First-principles data

Task: estimate the HSE06 hybrid DFT result for Cu substituting for Ni (site 1 of 2) in RhNi3Al4 [P4/mmm] (1 in 12).
Answer: substitutional energy 1.0 eV

Q: What does DFT (PBEsol) give for the (101̄0) facet of Sc₂Co₃Ga [P6₃/mmc, No. 194] (4.3 Å thick film)?
A: The magnetization M is 0.4 μB/atom.

Task: estimate the vdW-DF3-opt2 result for the (110) facet of Ag₂SiAs₂ [I4̄2d, No. 122] (14.4 Å thick film).
Answer: ionization potential (IP) 5.1 eV

Task: estimate the r2SCAN+rVV10 result for a neutral platinum-on-silicon antisite defect (Pt_Si) (site 1 of 3) in Y₂CrPt₃Si₄ [P4̄m2, No. 115] (vs. pure elements, 30 atoms/cell).
Answer: formation energy 1.0 eV

Task: estimate the r2SCAN meta-GGA result for the (101̄1) facet of HfCo₆Si₆ [P6/mmm, No. 191] (7.3 Å thick film).
Answer: vacuum work function 5.0 eV

Q: What does DFT-LDA give for a neutral missing tellurium atom (v_Te) (site 1 of 3) in Hf₂TaSe₃Te₃ [P3m1, No. 156] (36-atom supercell)?
A: The density of states within about 0.4 eV of the Fermi energy is 0.472 states/eV per atom.

Q: What does HSE06 hybrid DFT give for a neutral missing indium atom (v_In) in a sheet of InGa₃Se₄ (32-atom supercell) (remark: doubtful)?
A: The ionization potential (IP) is 6.2 eV.

Q: What does DFT (PBEsol) give for Si substituting for In in rock-salt InP [Fm-3m] (1 in 16)?
A: The substitutional energy is 0.0 eV.

Task: estimate the r2SCAN meta-GGA result for ZrRh₈Sb₂ [Immm, No. 71].
Answer: density of states within about 0.4 eV of the Fermi energy 0.748 states/eV per atom

Q: What does HSE06 hybrid DFT give for CaMgAl₄ [F4̄3m, No. 216]?
A: The density of states within about 0.4 eV of the Fermi energy is 0.449 states/eV per atom.

Q: What does PET-MAD-S 1.6 (machine-learned potential) give for Sb substituting for Nb in A15 Nb3Sn [Pm-3n] (1 in 24)?
A: The substitutional energy is 1.0 eV.

Task: estimate the r2SCAN meta-GGA result for the (110) facet of VPd [Pnma, No. 62] (5.9 Å thick film) (remark: doubtful: the cells may be in different spin or electronic states, so their differences needn't come from the stated change).
Answer: surface energy 1.6 J/m2

Task: estimate the HISS+SOC result for a sheet of Mo5S3Se7 [Cm] (1 layer).
Answer: calculated band-gap energy 1.9 eV

Task: estimate the DFT (PBEsol) result for yttrium incorporated on the niobium sublattice (Y_Nb) (5-fold site) in tetragonal Nb₄N₃ (1/20 substitution).
Answer: substitutional energy -0.4 eV

Q: What does r2SCAN+SOC give for the (10-10) surface of Os2B3 [P63/mmc] (5.1 Å film) (remark: doubtful: it includes the strain energy of another functional's geometry)?
A: The surface energy is 2.7 J/m2.

Task: estimate the DFT (PBEsol) result for the (101̄0) facet of MgCuP [P6̄2m, No. 189] (21.7 Å thick film) (remark: doubtful).
Answer: density of states within about 0.2 eV of the Fermi energy 0.113 states/eV per atom

Task: estimate the PET-OMat-S (machine-learned potential) result for palladium incorporated on the nickel sublattice (Pd_Ni) in BaNi₂Cu₃ [Cmcm, No. 63] (1/8 substitution).
Answer: substitutional energy -0.6 eV

Task: estimate the r2SCAN meta-GGA result for CeNiSi4 [Cmcm].
Answer: volume 16 Å³/atom

Q: What does SevenNet-0 (machine-learned potential) give for CoNi2Ga3 [P4/mmm]?
A: The compression modulus is 158 GPa.

Task: estimate the HSE06 hybrid DFT result for Ga substituting for Si in Lu2GeSiO7 [Cm] (1 in 4).
Answer: a 6.784 Å, b lattice parameter 9.040 Å, c 4.906 Å, average nearest-neighbor distance at the 4-coordinate dopant site 1.828 Å and ΔV/V (per-atom volumes) 1.589 %

Q: What does r2SCAN+D3(BJ)-ATM give for Au₄Ag₅In [C2/m, No. 12] (remark: doubtful)?
A: The density of states within about 0.2 eV of the Fermi energy is 0.235 states/eV per atom.

Q: What does HSE06 hybrid DFT give for sulfur incorporated on the oxygen sublattice (S_O) (site 1 of 3) in thortveitite-type Ca₂As₂O₇ (1/21 substitution) (remark: doubtful: the cell's symmetry or starting geometry may have kept it from a lower structure)?
A: The average nearest-neighbor distance at the 2-coordinate dopant site is 2.204 Å.

Q: What does r2SCAN meta-GGA give for Fe₅Rh₃ [Im3̄m, No. 229]?
A: The formation energy per atom is -0.2 eV per atom.

Task: estimate the r2SCAN meta-GGA result for selenium incorporated on the tellurium sublattice (Se_Te) (site 3 of 4) in Mg₃Cd₃S₂Te₄ [P1, No. 1] (1/12 substitution).
Answer: a 4.441 Å, b lattice parameter 8.851 Å, c 9.709 Å, average nearest-neighbor distance at the 4-coordinate dopant site 2.649 Å and ΔV/V (per-atom volumes) -1.153 %